DFT results

Li2BaSrSb2 (P63/mmc) by r2SCAN+rVV10 => electron density-of-states effective mass 2.20 mₑ, m*e along the lightest axis 0.50 mₑ, largest principal value of the conduction-band effective mass tensor 2.97 mₑ, vertical energy gap from the conduction band edge to the next band up 0.10 eV, hole DOS mass 0.61 mₑ, hole effective mass in the lightest direction 0.10 mₑ
ZrSn(BO3)2 (No. 148) by r2SCAN => electron density-of-states effective mass 3.85 mₑ, m*e along the lightest axis 1.38 mₑ, largest principal value of the conduction-band effective mass tensor 1.50 mₑ, vertical energy gap from the conduction band edge to the next band up 0.21 eV, hole DOS mass 5.37 mₑ, hole effective mass in the lightest direction 1.50 mₑ
Mo2TeSe3 (No. 156) by r2SCAN => electron density-of-states effective mass 2.47 mₑ, m*e along the lightest axis 0.60 mₑ, largest principal value of the conduction-band effective mass tensor 0.82 mₑ, vertical energy gap from the conduction band edge to the next band up 0.71 eV, hole DOS mass 1.46 mₑ, hole effective mass in the lightest direction 0.98 mₑ
Li2PbO2 (No. 43) by r2SCAN => electron density-of-states effective mass 0.656 mₑ, m*e along the lightest axis 0.516 mₑ, largest principal value of the conduction-band effective mass tensor 1.085 mₑ, vertical energy gap from the conduction band edge to the next band up 0.73 eV, hole DOS mass 6.92 mₑ, hole effective mass in the lightest direction 1.114 mₑ
KLiAl2Sb2 (No. 187) by r2SCAN+rVV10 => electron density-of-states effective mass 1.52 mₑ, m*e along the lightest axis 0.25 mₑ, largest principal value of the conduction-band effective mass tensor 1.89 mₑ, vertical energy gap from the conduction band edge to the next band up 0.71 eV, hole DOS mass 1.20 mₑ, hole effective mass in the lightest direction 0.16 mₑ
cubic PbTiO3 (Pm-3m) by r2SCAN => electron density-of-states effective mass 5.944 mₑ, m*e along the lightest axis 0.75 mₑ, largest principal value of the conduction-band effective mass tensor 0.75 mₑ, vertical energy gap from the conduction band edge to the next band up 0.00 eV, hole DOS mass 1.116 mₑ, hole effective mass in the lightest direction 0.481 mₑ
CuTeSeCl (No. 14) by r2SCAN+rVV10 => electron density-of-states effective mass 1.51 mₑ, m*e along the lightest axis 0.72 mₑ, largest principal value of the conduction-band effective mass tensor 5.22 mₑ, vertical energy gap from the conduction band edge to the next band up 0.51 eV, hole DOS mass 3.84 mₑ, hole effective mass in the lightest direction 1.66 mₑ
beta-SnS (Cmcm) by r2SCAN => electron density-of-states effective mass 0.38 mₑ, m*e along the lightest axis 0.08 mₑ, largest principal value of the conduction-band effective mass tensor 1.01 mₑ, vertical energy gap from the conduction band edge to the next band up 3.41 eV, hole DOS mass 0.24 mₑ, hole effective mass in the lightest direction 0.05 mₑ; vs experiment: SnS (Pnma): electron mass 0.45 m_e (density-of-states, approximate); SnS (orthorhombic, Pnma): hole mass 0.95 m_e (density-of-states)
Hg4As2ICl (Pmma) by r2SCAN+D4 => electron density-of-states effective mass 0.14 mₑ, minimum energy separation to the next conduction band for states near the CBM 0.83 eV, m*e along the lightest axis 0.07 mₑ, largest principal value of the conduction-band effective mass tensor 0.24 mₑ, vertical energy gap from the conduction band edge to the next band up 0.95 eV, hole DOS mass 1.46 mₑ
LuAlGeO5 (Pbam) by r2SCAN => electron density-of-states effective mass 0.39 mₑ, m*e along the lightest axis 0.35 mₑ, largest principal value of the conduction-band effective mass tensor 0.43 mₑ, vertical energy gap from the conduction band edge to the next band up 1.09 eV, hole DOS mass 7.34 mₑ, hole effective mass in the lightest direction 3.73 mₑ
ZrSn2SeS5 (No. 156) by r2SCAN+rVV10 => electron density-of-states effective mass 2.38 mₑ, m*e along the lightest axis 0.41 mₑ, largest principal value of the conduction-band effective mass tensor 21.44 mₑ, vertical energy gap from the conduction band edge to the next band up 0.29 eV, hole DOS mass 1.20 mₑ, hole effective mass in the lightest direction 0.28 mₑ
Ba2LaAg5S6 (No. 12) by r2SCAN => electron density-of-states effective mass 0.85 mₑ, m*e along the lightest axis 0.45 mₑ, largest principal value of the conduction-band effective mass tensor 3.61 mₑ, vertical energy gap from the conduction band edge to the next band up 0.85 eV, hole DOS mass 1.41 mₑ, hole effective mass in the lightest direction 0.69 mₑ
Cu3TeI (No. 25) by r2SCAN+rVV10 => electron density-of-states effective mass 0.21 mₑ, m*e along the lightest axis 0.15 mₑ, largest principal value of the conduction-band effective mass tensor 0.37 mₑ, vertical energy gap from the conduction band edge to the next band up 2.05 eV, hole DOS mass 1.77 mₑ, hole effective mass in the lightest direction 0.23 mₑ
otavite (CdCO3) (R-3c) by r2SCAN => electron density-of-states effective mass 0.68 mₑ, m*e along the lightest axis 0.45 mₑ, largest principal value of the conduction-band effective mass tensor 1.64 mₑ, vertical energy gap from the conduction band edge to the next band up 1.50 eV, hole DOS mass 5.13 mₑ, hole effective mass in the lightest direction 1.49 mₑ
HfSeI2 (No. 62) by r2SCAN+rVV10 => electron density-of-states effective mass 3.956 mₑ, m*e along the lightest axis 0.30 mₑ, largest principal value of the conduction-band effective mass tensor 44.135 mₑ, vertical energy gap from the conduction band edge to the next band up 0.01 eV, hole DOS mass 1.402 mₑ, hole effective mass in the lightest direction 0.39 mₑ
CdAs (Pbca) by r2SCAN+rVV10 => electron density-of-states effective mass 0.89 mₑ, m*e along the lightest axis 0.20 mₑ, largest principal value of the conduction-band effective mass tensor 0.29 mₑ, vertical energy gap from the conduction band edge to the next band up 0.77 eV, hole DOS mass 0.77 mₑ, hole effective mass in the lightest direction 0.21 mₑ
SrMnAsF (P4/nmm) by r2SCAN => electron density-of-states effective mass 5.30 mₑ, m*e along the lightest axis 1.83 mₑ, largest principal value of the conduction-band effective mass tensor 21.04 mₑ, vertical energy gap from the conduction band edge to the next band up 0.00 eV, hole DOS mass 3.47 mₑ, hole effective mass in the lightest direction 0.44 mₑ
Sr3SiO5 (No. 130) by r2SCAN => electron density-of-states effective mass 0.42 mₑ, m*e along the lightest axis 0.42 mₑ, largest principal value of the conduction-band effective mass tensor 0.43 mₑ, vertical energy gap from the conduction band edge to the next band up 0.37 eV, hole DOS mass 8.88 mₑ, hole effective mass in the lightest direction 1.59 mₑ
RbFeSe2 (No. 71) by r2SCAN+rVV10 => electron density-of-states effective mass 11.19 mₑ, m*e along the lightest axis 2.85 mₑ, largest principal value of the conduction-band effective mass tensor 19.84 mₑ, vertical energy gap from the conduction band edge to the next band up 0.11 eV, hole DOS mass 1.86 mₑ, hole effective mass in the lightest direction 0.51 mₑ
spinel CdAl2Se4 by r2SCAN+rVV10 => electron density-of-states effective mass 0.13 mₑ, m*e along the lightest axis 0.14 mₑ, largest principal value of the conduction-band effective mass tensor 0.14 mₑ, vertical energy gap from the conduction band edge to the next band up 0.14 eV, hole DOS mass 5.07 mₑ, hole effective mass in the lightest direction 0.62 mₑ
orthorhombic SiSe2 by r2SCAN+rVV10 => electron density-of-states effective mass 0.75 mₑ, m*e along the lightest axis 0.50 mₑ, largest principal value of the conduction-band effective mass tensor 1.52 mₑ, vertical energy gap from the conduction band edge to the next band up 1.59 eV, hole DOS mass 2.41 mₑ, hole effective mass in the lightest direction 1.15 mₑ
NaCl-type TlI by r2SCAN+rVV10 => electron density-of-states effective mass 0.77 mₑ, m*e along the lightest axis 0.31 mₑ, largest principal value of the conduction-band effective mass tensor 0.31 mₑ, vertical energy gap from the conduction band edge to the next band up 1.36 eV, hole DOS mass 0.98 mₑ, hole effective mass in the lightest direction 0.39 mₑ
Cs2Te5 (Cmcm) by r2SCAN+rVV10 => electron density-of-states effective mass 0.99 mₑ, m*e along the lightest axis 0.14 mₑ, largest principal value of the conduction-band effective mass tensor 3.62 mₑ, vertical energy gap from the conduction band edge to the next band up 0.58 eV, hole DOS mass 0.55 mₑ, hole effective mass in the lightest direction 0.27 mₑ
NiAs-type MgS by r2SCAN+rVV10 => electron density-of-states effective mass 0.77 mₑ, m*e along the lightest axis 0.32 mₑ, largest principal value of the conduction-band effective mass tensor 0.53 mₑ, vertical energy gap from the conduction band edge to the next band up 4.00 eV, hole DOS mass 2.85 mₑ, hole effective mass in the lightest direction 1.21 mₑ
LiYAg2P2 (P-3m1) by r2SCAN+rVV10 => electron density-of-states effective mass 0.775 mₑ, m*e along the lightest axis 0.14 mₑ, largest principal value of the conduction-band effective mass tensor 0.358 mₑ, vertical energy gap from the conduction band edge to the next band up 1.92 eV, hole DOS mass 0.422 mₑ, hole effective mass in the lightest direction 0.138 mₑ
Sn2Nb2O7 (Fd-3m) by r2SCAN => electron density-of-states effective mass 1.59 mₑ, m*e along the lightest axis 1.11 mₑ, largest principal value of the conduction-band effective mass tensor 1.11 mₑ, vertical energy gap from the conduction band edge to the next band up 0.00 eV, hole DOS mass 11.22 mₑ, hole effective mass in the lightest direction 4.59 mₑ
Li2SnGeS4 (I-42m) by r2SCAN => electron density-of-states effective mass 1.82 mₑ, m*e along the lightest axis 0.30 mₑ, largest principal value of the conduction-band effective mass tensor 0.91 mₑ, vertical energy gap from the conduction band edge to the next band up 0.69 eV, hole DOS mass 2.49 mₑ, hole effective mass in the lightest direction 0.68 mₑ
Bi3InS6 (No. 160) by r2SCAN+rVV10 => electron density-of-states effective mass 0.43 mₑ, m*e along the lightest axis 0.18 mₑ, largest principal value of the conduction-band effective mass tensor 13.23 mₑ, vertical energy gap from the conduction band edge to the next band up 0.24 eV, hole DOS mass 1.05 mₑ, hole effective mass in the lightest direction 0.96 mₑ
Tl3AsO4 (No. 173) by r2SCAN => electron density-of-states effective mass 0.41 mₑ, m*e along the lightest axis 0.38 mₑ, largest principal value of the conduction-band effective mass tensor 0.49 mₑ, vertical energy gap from the conduction band edge to the next band up 0.94 eV, hole DOS mass 4.98 mₑ, hole effective mass in the lightest direction 1.25 mₑ
InAlSe3 (No. 36) by r2SCAN+rVV10 => electron density-of-states effective mass 0.22 mₑ, m*e along the lightest axis 0.20 mₑ, largest principal value of the conduction-band effective mass tensor 0.28 mₑ, vertical energy gap from the conduction band edge to the next band up 1.09 eV, hole DOS mass 3.31 mₑ, hole effective mass in the lightest direction 0.63 mₑ
CaPbSb2Br4 (No. 156) by r2SCAN+rVV10 => electron density-of-states effective mass 0.40 mₑ, m*e along the lightest axis 0.25 mₑ, largest principal value of the conduction-band effective mass tensor 2.04 mₑ, vertical energy gap from the conduction band edge to the next band up 0.53 eV, hole DOS mass 3.60 mₑ, hole effective mass in the lightest direction 3.15 mₑ
Ag2TeI6 (No. 162) by r2SCAN+D4 => electron density-of-states effective mass 5.46 mₑ, minimum energy separation to the next conduction band for states near the CBM 0.00 eV, m*e along the lightest axis 0.54 mₑ, largest principal value of the conduction-band effective mass tensor 0.84 mₑ, vertical energy gap from the conduction band edge to the next band up 0.41 eV, hole DOS mass 3.84 mₑ